According to DFT-PBEsol, N at the Σ3 (112)[1-10] symmetric tilt grain boundary in fcc Cu (one solute atom per 0.63 nm²) (remark: only its sign in r2SCAN was checked against measurements) has a Rice-Wang change in the work of separation per solute atom (negative if embrittling) (solute at its most stable site on either fracture surface) of -0.86 eV.
At the DFT-r2SCAN level, Ta at the coincidence boundary between Mo (001) and TiN (001) (areal solute density 1/0.79 nm⁻², commensurate 8:9 surface cells, θ = 45°, ε(TiN) = -0.7%, -0.7%) (remark: this method missed its lab check; an idealized interface, with no sites tried inside the TiN) shows a Rice-Wang change in the work of separation per solute atom (negative if embrittling) (solute on the TiN fracture surface) of 5.10 eV and a change in the work of separation per area (solute on the TiN fracture surface) of 1.03 J/m².
According to RPBE, Hg segregated at the Σ5 (210)[001] symmetric tilt grain boundary in fcc Al (areal solute density 1/0.89 nm⁻²) (remark: only its sign in r2SCAN was checked against measurements) has a Rice-Wang change in the work of separation per solute atom (negative if embrittling) (solute at its most stable site on either fracture surface) of -0.63 eV.
At the RPBE level, N interstitial at the Σ3 (112)[1-10] symmetric tilt grain boundary in CsCl-type NiAl (areal solute density 1/0.80 nm⁻²) (remark: not checked against measurements) shows a Rice-Wang change in the work of separation per solute atom (negative if embrittling) (solute at its most stable site on either fracture surface) of -1.12 eV.
According to RPBE, Bi at the coincidence interface of Cu(111) with N-terminated WC-type TaN(0001) (one solute atom per 0.66 nm², matched at 4:3 surface cells, rotated by 30°, TaN strained by -0.6% and -0.6%) (remark: the same calculation in r2SCAN missed its lab check; an idealized interface, with no sites tried inside the TaN; the fracture surfaces are metastable) has a Rice-Wang change in the work of separation per solute atom (negative if embrittling) (solute on the TaN fracture surface) of -2.03 eV.
At the DFT-PBEsol level, Sb substituting for Si at the coincidence interface of tetragonal MoSi2(110) with β-Si3N4(0001) (one solute atom per 0.53 nm², matched at 3:1 surface cells, rotated by 29.9°, Si3N4 strained by 3.1% and 2.8%) (remark: the same calculation in r2SCAN missed its lab check; an idealized interface, with no sites tried inside the Si3N4; the fracture surfaces are metastable) shows a Rice-Wang change in the work of separation per solute atom (negative if embrittling) (solute on the MoSi2 fracture surface) of -0.70 eV.
At the RPBE level, S at the coincidence heterointerface of Cu(111) on Si-terminated 3C-SiC(111) (areal solute density 1/0.72 nm⁻², commensurate 13:9 surface cells, θ = 13.9°, ε(SiC) = -1.4%, -1.4%) (remark: the same calculation in r2SCAN missed its lab check; an idealized interface, with no sites tried inside the SiC; the conductor would break within itself first) shows a Rice-Wang change in the work of separation per solute atom (negative if embrittling) (solute on the Cu fracture surface) of -0.73 eV.
According to rev-vdW-DF2, F at the coincidence interface of Rh(111) with two sheets of graphene (one solute atom per 0.81 nm², matched at 13:16 surface cells, rotated by 13.9°, graphene strained by -1.6% and -1.6%) (remark: the same calculation in r2SCAN missed its lab check; an idealized interface, with no sites tried inside the graphene) has a Rice-Wang change in the work of separation per solute atom (negative if embrittling) (solute on the graphene fracture surface) of 1.15 eV.
At the DFT-PBEsol level, germanium impurity at the (10-11)[1-210] symmetric tilt boundary in hexagonal close-packed ruthenium (areal solute density 1/0.66 nm⁻²) (remark: only its sign in r2SCAN was checked against measurements) shows a Rice-Wang change in the work of separation per solute atom (negative if embrittling) (solute left where the cleavage finds it) of -1.30 eV.
At the DFT-PBEsol level, interstitial C at the metastable form of the coincidence interface of Al-terminated θ-CuAl2(001) with Ta-terminated WC-type TaN(0001) (areal solute density 1/1.08 nm⁻², commensurate 3:15 surface cells, θ = 15°, ε(TaN) = 0.1%, -3.7%) (remark: the same calculation in r2SCAN missed its lab check; an idealized interface, with no sites tried inside the TaN; the clean interface may be only metastable; the conductor would break within itself first; the fracture surfaces are metastable) shows a Rice-Wang change in the work of separation per solute atom (negative if embrittling) (solute on the CuAl2 fracture surface) of -0.43 eV.
At the RPBE level, B at the Σ3 (112)[1-10] symmetric tilt grain boundary of bcc W (areal solute density 1/0.74 nm⁻²) (remark: only its sign in r2SCAN was checked against measurements) shows a Rice-Wang change in the work of separation per solute atom (negative if embrittling) (solute left where the cleavage finds it) of -0.60 eV.
According to RPBE, substitutional P on the Ni site at the NiAl(110)/Ru(0001) coincidence interface (1 solute per 0.93 nm², 8:15 surface unit cell match, twist angle 30°, Ru strain -0.2% and -2.2%) (remark: the same calculation in r2SCAN missed its lab check; an idealized interface, with no sites tried inside the Ru; the conductor would break within itself first) has a Rice-Wang change in the work of separation per solute atom (negative if embrittling) (solute on the NiAl fracture surface) of 0.30 eV.
At the DFT-r2SCAN level, Al substituting for Mo at the coincidence interface of tetragonal MoSi2(110) with Ti-terminated TiN(111) (areal solute density 1/0.71 nm⁻², commensurate 4:9 surface cells, θ = 0.1°, ε(TiN) = 0.9%, 0.6%) (remark: this method missed its lab check; an idealized interface, with no sites tried inside the TiN; the conductor would break within itself first) shows a Rice-Wang change in the work of separation per solute atom (negative if embrittling) (solute on the MoSi2 fracture surface) of -1.05 eV and a change in the work of separation per area (solute on the MoSi2 fracture surface) of -0.24 J/m².
At the DFT-r2SCAN level, H at the coincidence boundary between Mo (110) and hexagonal wurtzite AlN (000-1) terminated by N (areal solute density 1/0.84 nm⁻², commensurate 6:5 surface cells, θ = 19.5°, ε(AlN) = 1.4%, -0.6%) (remark: this method missed its lab check; an idealized interface, with no sites tried inside the AlN; includes a transfer of charge that parted faces wouldn't have) shows a Rice-Wang change in the work of separation per solute atom (negative if embrittling) (solute on the AlN fracture surface) of -2.51 eV and a change in the work of separation per area (solute on the AlN fracture surface) of -0.48 J/m².
According to DFT-PBEsol, Mn at the Cu(111)/Ti(0001) coincidence interface (1 solute per 0.66 nm², 4:3 surface unit cell match, twist angle 30°, Ti strain -0.6% and -0.6%) (remark: the same calculation in r2SCAN missed its lab check; an idealized interface, with no sites tried inside the Ti; the conductor would break within itself first) has a Rice-Wang change in the work of separation per solute atom (negative if embrittling) (solute on the Ti fracture surface) of 0.67 eV.
At the RPBE level, interstitial F at the (211) twin boundary in θ-CuAl2 (one solute atom per 0.74 nm²) (remark: not checked against measurements) shows a Rice-Wang change in the work of separation per solute atom (negative if embrittling) (solute at its most stable site on either fracture surface) of -1.16 eV.
According to RPBE, Cu at the Σ17 (530)[001] symmetrical tilt grain boundary in body-centred cubic Mo (areal solute density 1/0.87 nm⁻²) (remark: only its sign in r2SCAN was checked against measurements) has a Rice-Wang change in the work of separation per solute atom (negative if embrittling) (solute at its most stable site on either fracture surface) of -0.85 eV.
At the RPBE level, an atom of chlorine in place of titanium at the coherent boundary between the (001) face of C54 TiSi2 and the O-terminated (0001) face of α-quartz SiO2 (1 solute per 0.59 nm², 1:1 surface-cell coincidence, twist 0.1°, SiO2 strain -2.9% and -3.4%, axes set so that a < b < c) (remark: the same calculation in r2SCAN missed its lab check; an idealized interface, with no sites tried inside the SiO2; the fracture surfaces are metastable; the host has moments that may be an artifact; the conductor would break within itself first; the bare oxygen-rich face may have a lower form) shows a Rice-Wang change in the work of separation per solute atom (negative if embrittling) (solute on the TiSi2 fracture surface) of -2.94 eV.
At the DFT-PBEsol level, Mn substituting for Al at the Σ5 (310)[001] symmetric tilt grain boundary in RhAl with the CsCl structure (areal solute density 1/0.84 nm⁻²) (remark: not checked against measurements) shows a Rice-Wang change in the work of separation per solute atom (negative if embrittling) (solute left where the cleavage finds it) of 0.10 eV.
At the DFT-PBEsol level, Cl segregant at the O-terminated Mo(110)/SiO2(0001) coincidence interface (SiO2 as α-quartz) (areal solute density 1/1.19 nm⁻², commensurate 17:6 surface cells, θ = 4.7°, ε(SiO2) = -0.9%, -4.3%) (remark: the same calculation in r2SCAN missed its lab check; an idealized interface, with no sites tried inside the SiO2; the partner has distorted; the conductor would break within itself first; the fracture surfaces are metastable; the bare oxygen-rich face may have a lower form) shows a Rice-Wang change in the work of separation per solute atom (negative if embrittling) (solute on the Mo fracture surface) of -1.97 eV.
According to DFT-PBEsol, Si substituting for Sc at the Σ5 (210)[001] symmetric tilt grain boundary in L12 Al3Sc (one solute atom per 1.12 nm²) (remark: not checked against measurements) has a Rice-Wang change in the work of separation per solute atom (negative if embrittling) (solute left where the cleavage finds it) of -0.15 eV.
At the RPBE level, fcc Rh Σ3(112)[1-10] symmetrical tilt grain boundary with W solute (areal solute density 1/0.71 nm⁻²) (remark: only its sign in r2SCAN was checked against measurements) shows a Rice-Wang change in the work of separation per solute atom (negative if embrittling) (solute at its most stable site on either fracture surface) of -0.28 eV.
According to RPBE, NiSi2 (fluorite, C1), Σ11 (113)[1-10] symmetric tilt GB, Cu on Ni site (areal solute density 1/0.72 nm⁻²) (remark: not checked against measurements) has a Rice-Wang change in the work of separation per solute atom (negative if embrittling) (solute at its most stable site on either fracture surface) of -0.64 eV.
At the rev-vdW-DF2 level, Al at the coincidence interface of Cu(111) with two sheets of graphene (one solute atom per 0.66 nm², matched at 12:13 surface cells, rotated by 16.1°, graphene strained by -1.5% and -1.5%) (remark: the same calculation in r2SCAN missed its lab check; an idealized interface, with no sites tried inside the graphene) shows a Rice-Wang change in the work of separation per solute atom (negative if embrittling) (solute on the graphene fracture surface) of 3.09 eV.